Computed values

With a mean-field microkinetic model on optB88-vdW//rev-vdW-DF2 (worse than guessing on published processes), we obtain for Ir growth on Ir(211) by thermal ALD with alternating Ir(EtCp)(chd) and N2H4 pulses (doses: 10 Pa for 2 s then 100 Pa for 10 s, with 5 s purges, chd: 1,3-cyclohexadiene) (remark: this model missed its lab check; every site acts as a step edge in the model; the precursor already loosens a ligand as it lands; the model has no sink for the precursor's carbon, so any that stays limits growth; no sign that the precursor is stable; near this end, growth that counts as self-limited may still rise with the dose) an upper edge of the ALD window within the scanned range of 50 to 400 °C of 400 °C. Calculations on Cu on Ti's site in tetragonal SrTiO3 (I4/mcm) (net spin 0 μB at charge +1 and 1 μB at charge 0) with HISS + one-dimensional multiphonon theory with HSE06 coupling (remark: a lower electronic state was found; depends on the cell's size; may include a distortion of the host itself; such values missed their lab check badly, and real capture can be far faster) yield a direct multiphonon hole capture cross-section at 300 K, charge state 0 of 1.2e-16 cm². With optB88-vdW//rev-vdW-DF2, we obtain for the surface reaction AlHI2* → AlI2* + H* over θ-CuAl2(101) (Al/Cu termination) (remark: the same calculation in rev-vdW-DF2 missed its lab check) an intrinsic activation energy of the surface step, from the adsorbed reactant of 0.23 eV and an Ea,app (from the gas-phase reactant) of -1.52 eV. With DFT (r2SCAN), we obtain for P trapped at a vacancy of N in Ti2N (P42/mnm) (P next to 6 Ti, including the vacancy's formation, P taken from P2 gas, removed N referred to the pure element) (remark: not checked against measurements) a solution energy without ZPE correction of 2.21 eV and a ZPE-corrected solution energy of 2.26 eV. With rev-vdW-DF2, we obtain for the reaction C2* → 2 C* on Al/Co-terminated CoAl(110) precovered with 6.6 AlCl per nm² (lateral cell area: 0.91 nm²) (remark: this method missed its lab check on clean surfaces' barriers) an intrinsic activation energy of the surface step, from the adsorbed reactant of 2.22 eV, a reverse activation barrier from the separately adsorbed products of 2.33 eV and a ΔETS relative to the clean surface (gas-phase reference for both) of 1.22 eV. With rev-vdW-DF2//r²SCAN+rVV10, we obtain for the removal of one surface atom as SiCl4(g) on 7.5 HCl nm⁻² on initially bare 4H-SiC(11-20) (A = 1.07 nm² per surface cell) (remark: not checked against measurements; an upper bound) a removal energy at the easiest site found, with any ligands taken from the surface of 8.99 eV. Calculations on the gas-phase ligand exchange Hf(N(CH3)2)4 + SiCl4 → Hf(N(CH3)2)3Cl + SiCl3N(CH3)2 with transition-state theory with Eckart tunneling on r²SCAN-D4//ωB97X-D3(BJ) (remark: not checked against measurements; a far lower saddle may exist; overstated, as the saddle lies below the reactants) yield a log10 of the high-pressure-limit rate constant (cm³ molecule⁻¹ s⁻¹) at 100 °C of -12.6, a log10 of the high-pressure-limit rate constant (cm³ molecule⁻¹ s⁻¹) at 200 °C of -13.5, a log10 of the high-pressure-limit rate constant (cm³ molecule⁻¹ s⁻¹) at 300 °C of -14.1 and a log10 of the high-pressure-limit rate constant (cm³ molecule⁻¹ s⁻¹) at 400 °C of -14.4. Calculations on Al on Si's site next to Hf on Si's site in alpha-quartz SiO2 (P3221) (charge 0, C1 symmetry, local vibrational mode: the only one, mostly of atoms other than the defect's Al, in a phonon gap) with DFT (r2SCAN) (remark: its lab check passed, but had no case like this) yield a harmonic frequency ω of 1001 cm-1 and a harmonic frequency ω with an O atom 1.75 Å away from the defect's Al labeled as ¹⁸O instead of ¹⁶O of 964 cm-1. Calculations on a vacancy of Te in ZnTe (F-43m) (in its lowest form at each charge) with DFT (r2SCAN) (remark: not checked against measurements) yield a defect relaxation volume for q = 0 of -14.3 Å^3, a minimum dE_f/dε over defect orientations for biaxial tensile strain in the (001) plane, charge state 0 of 20 meV/%, a max. slope of formation energy vs. (001) biaxial tensile strain across orientational variants of the defect, charge 0 of 82 meV/%, a rate of change of the formation energy with uniaxial-stress tensile strain along [110], q = 0, lowest value over orientations of 3 meV/% and a highest slope of formation energy vs. tensile strain among defect orientations, uniaxial stress along [110], charge 0 of 78 meV/%. With LAK on r²SCAN geometries, we obtain for an O atom (bonded to 3 In; 3.05 Å from the defect) at an O vacancy (charge +2; the missing O was bonded to 2 In and 2 Ga; nearest metals Ga at 2.0 Å, Ga at 2.1 Å, In at 2.6 Å, In at 2.7 Å and In at 3.6 Å) in amorphous indium gallium oxide with an atomic In:Ga ratio of 3:1 (remark: such values missed their lab check; a learned potential made the glass) an electric quadrupole coupling constant C_Q of the O-17 nucleus of 4.04 MHz. Calculations on the reaction H2O → OH* + H* (dissociative adsorption) on bare InAs(110) (1.57 nm² cell) with transition-state theory on ωB97M-V//r²SCAN+rVV10 (remark: r2SCAN+rVV10 missed its lab check on barriers) yield a log10 of the number of barrier crossings per second per free site from the gas at 1 Torr, 200 °C of -6.0, a log10 of the number of barrier crossings per second per free site from the gas at 1 Torr, 300 °C of -4.5, a log10 of the number of barrier crossings per second per free site from the gas at 1 Torr, 400 °C of -3.4, a log10 of the rate constant in s⁻¹ from the adsorbed state at 100 °C of -8.4, a log10 of the rate constant in s⁻¹ from the adsorbed state at 200 °C of -3.9 and a log10 of the rate constant in s⁻¹ from the adsorbed state at 300 °C of -1.0. With rev-vdW-DF2, we obtain for the band of the symmetric Ga-Cl stretch of Cl bonded to Ga (mixed with the Si-Ga stretch of Ga bonded to two Cl and Si; motion of the slab's own bonds; one mode per cell) at the reacting site after the step GaCl3(g) → GaCl2* + Cl* (at two bonded surface atoms (bare Si and bare Si)) on Si(110) slab with H atoms on the remaining surface sites (A_cell = 1.3 nm²) (remark: not checked against measurements; the product may have lower forms; less sure, as it couples to atoms that were held) a surface-normal component of the infrared intensity per cell of 11 km/mol.